* cleavage of the TeF–H bond in gas-phase TeHF: r²SCAN-D4//ωB97X-D3(BJ) (remark: not checked against measurements) bond dissociation energy at 0 K 2.59 eV
* the gas-phase dissociation C6H5I → C6H4I (SMILES Ic1[c]cccc1) + H, parent molecule: iodobenzene: PBE0-D3(BJ)//ωB97X-D3(BJ) (remark: not checked against measurements) bond dissociation energy at 0 K 4.67 eV
* dissociation of gaseous RuF2(NH2) into RuF2 and NH2: r²SCAN-D4//ωB97X-D3(BJ) (remark: not checked against measurements; a ground state's spin is unsure) bond dissociation energy at 0 K 2.16 eV
* the gas-phase dissociation HiPr-fmd → CH3CHNHCHNCH(CH3)2 + CH3, parent molecule: N,N'-diisopropylformamidine: r²SCAN-D4//ωB97X-D3(BJ) (remark: not checked against measurements) bond dissociation energy at 0 K 3.06 eV
* gas-phase dissociation TiCpH3 → TiH3 + Cp: r²SCAN-D4//ωB97X-D3(BJ) (remark: not checked against measurements) bond dissociation energy at 0 K 3.97 eV
* the gas-phase dissociation GaCl(NEt2) → GaCl + NEt2: ωB97M-V//ωB97X-D3(BJ) (remark: not checked against measurements) bond dissociation energy at 0 K 0.72 eV
* the gas-phase dissociation TiH3 → TiH2 + H: ωB97M-V//ωB97X-D3(BJ) (remark: not checked against measurements) bond dissociation energy at 0 K 2.52 eV
* the gas-phase dissociation IrH(CO)2 → Ir(CO)2 + H: ωB97M-V//ωB97X-D3(BJ) (remark: not checked against measurements; includes a large, rough spin-orbit shift) bond dissociation energy at 0 K 2.66 eV